{"compound": "clean Mo(110) compared with amorphous SiO2 with an OH density of 4.1 nm⁻²", "system": "initial uptake of TaCl5 after the inhibitor (dimethylamino)trimethylsilane (100 Pa; a full layer wherever it stays), p_precursor = 10 Pa", "method": "transition-state theory on rev-vdW-DF2//r2SCAN+rVV10 (no better than guessing on published processes)", "remark": "this method missed its lab check on sticking probabilities; first steps on ideal surfaces, not a film's selectivity; one patch of a glass that a learned potential made; the slab has a lower form; this approach missed its lab check on selectivity; uptake on Mo(110) may be too high", "log10(R_Mo(110)/R_SiO2) for uptake at 250 °C": 15.0}